Simulation summary

[r2SCAN] CuHf3N3Se2 (space group R-3m, no. 166): net moment = 0.00 μB/atom
[r2SCAN+U] TiRe2O6 (space group Pbcn, no. 60): net moment = 0.00 μB/atom
[r2SCAN] SrScGaSiO6 (space group P21/c, no. 14): net moment = 0.00 μB/atom
[HSE06+D3] Li2Al2Te3Se (space group C2, no. 5): net moment = 0.00 μB/atom
[r2SCAN+D4] Ga2Cr7Te16 (space group R-3m, no. 166): net moment = 0.00 μB/atom
[r2SCAN] Ru2Al2Si (space group I4mm, no. 107): net moment = 0.00 μB/atom
[r2SCAN] NaNbO2 (space group P63/mmc, no. 194): net moment = 0.00 μB/atom
[r2SCAN] CaLaGe3 (space group Cmcm, no. 63): net moment = 0.00 μB/atom